Computed values

Crystal  Symmetry  Functional  Shear modulus [GPa]  Young's modulus [GPa]
BiSc3S6  Pnma  r²SCAN  32  82
CdCl4Li2  Imma  r2SCAN+rVV10  13  34
RbBiTe2  R-3m  r²SCAN  16  40
La4Ga2O9  P21/c  r2SCAN+rVV10  49  129